| Formula | System | Theory | Remark | Result |
|---|---|---|---|---|
| OH-terminated m-HfO$_2$($\bar{1}$11) (terminal OH: 2.3 nm⁻², bridging OH: 2.3 nm⁻²) | F atom (bonded to C; one of 2 alike) of intact adsorbed CHF3, coverage 0.76 per nm² | HSE06 ΔSCF on r2SCAN+rVV10 geometries | not checked against measurements | F 1s core-electron binding energy shift (ΔCEBE) relative to F bound to C in an isolated CHF$_3$ molecule -0.83 eV |
| α-cristobalite SiO2(101) with 2.4 OSiMe3 and 2.4 OH per nm² | F atom (bonded to C of the surface; accepting an H bond from O) of reacted F2 (split into F (on Si) and CH3F (with CH3 from the slab, with no bond to the surface)), coverage 0.61 per nm² | PBEsol ΔSCF on r2SCAN+rVV10 geometries | not checked against measurements; one of several forms of this termination; other products may be lower | F 1s XPS chemical shift referenced to the F-bonded F atom of gas-phase F$_2$ -5.12 eV |
| bare α-Al2O3(0001) | F atom (bonded to W, and to Al of the surface; F-W 2.22 Å, F-surface Al 1.75 Å) of intact adsorbed WF6, coverage 0.73 per nm² | r2SCAN ΔSCF on r2SCAN+rVV10 geometries | not checked against measurements; partly dissociated, with a bond stretched by over 18%; at best metastable, as a reacted form is lower; a bond of the surface opens | F 1s core-electron binding energy shift (ΔCEBE) relative to F bound to W in an isolated WF$_6$ molecule -2.11 eV; initial-state component of the F 1s binding energy shift with respect to F bound to W in gaseous WF$_6$ -1.64 eV; final-state component ΔE$_{final}$ of the F 1s shift from F bonded to W in WF$_6$ gas -0.47 eV |
| Si(100)-(2×1) slab with one OH at the same end of every dimer in a row and one H at the opposite end | F atom (in C5H2F6O2; bonded to C; one of 6 alike) of reacted hexafluoroacetylacetone (enol) (inserted into a surface Si-Si bond), coverage 0.85 per nm² | HSE06 ΔSCF on r2SCAN+rVV10 geometries | not checked against measurements; other products may be lower | ΔE$_B$(F 1s) vs. Hhfac(g) (F bound to C, 1.34 Å from its heavy neighbor) -2.32 eV |